PBE0-D3(BJ)//ωB97X-D3(BJ) predicts that the gas-phase dissociative electron attachment e⁻ + Ta(OMe)3 → Ta(OMe)2⁻ + OCH3 (remark: not checked against measurements; a ground state's spin is unsure) has a thermodynamic threshold (T = 0 K) of 4.28 eV.
r2SCAN+rVV10 predicts that an isolated slab with 8 metal-atom layers built from bulk ferroelectric Pca21 HfO2 in the (101) orientation (1×2 slab, polar c axis, OH⁻ and H⁺ adsorbed on the positive and negative faces respectively, 1 of each per 73 Å² cell) (remark: not checked against measurements) has a layer-resolved ECoN, cation layer 1 from the positive (P+) polar surface of 5.3, a layer-resolved ECoN, cation layer 2 from the positive (P+) polar surface of 6.4, a layer-resolved ECoN, cation layer 3 from the positive (P+) polar surface of 6.7, a layer-resolved ECoN, cation layer 4 from the positive (P+) polar surface of 6.7, a layer-resolved ECoN, cation layer 5 from the positive (P+) polar surface of 6.7 and a layer-resolved ECoN, cation layer 6 from the positive (P+) polar surface of 6.7.
RPBE//rev-vdW-DF2 gives Co(PF3)3 adsorbed on Co/Si-terminated CoSi(100) (remark: the same calculation in rev-vdW-DF2 missed its lab check; some starts fell apart, so it may be short-lived) an E_f (vs. Co(s), HF(g), PH3(g), H2(g)) of -4.38 eV.
r2SCAN + spin-orbit coupling predicts that BaPd2P4 in I4/mmm (DFT-r2SCAN optimised crystal structure) has a G/A (ballistic) across (001) of 0.200 ×10¹⁵ S/m², a G/A (ballistic) across (100) of 0.244 ×10¹⁵ S/m², a G/A (ballistic) across (110) of 0.260 ×10¹⁵ S/m², a G/A (ballistic) across (101) of 0.233 ×10¹⁵ S/m² and a G/A (ballistic) across (111) of 0.243 ×10¹⁵ S/m².
rev-vdW-DF2 predicts that the surface reaction Nb(CH3O)* + H* → Nb* + CH3OH* on the Si-terminated NbSi2(10-12) surface (remark: this method missed its lab check; a much lower path may exist) has an activation barrier with respect to the separately adsorbed reactants of 2.44 eV.
rev-vdW-DF2 gives the bond scission of adsorbed CCHCHCHCHC that gives CHCHCHC* and CHC* on the Si-terminated (110) surface of Mo3Si (remark: this method missed its lab check) an ETS − EIS, with the adsorbed reactant as initial state of 1.43 eV.
ωB97X-D3(BJ) predicts that gaseous HfCl3(OMe)⁻ (doublet, anion of: trichloro(methoxo)hafnium) has an energy of zero-point vibrations of 1.202 eV.
RPBE + Boltzmann transport gives V2GaC in P63/mmc (remark: the same calculation in r2SCAN missed its lab check) an electrical resistivity due to phonon scattering at 295 K, current along a of 17.5 micro-ohm cm, a phonon-limited electrical resistivity along c at 295 K of 36.2 micro-ohm cm and a ρph,avg at 295 K (average over directions) of 21.1 micro-ohm cm.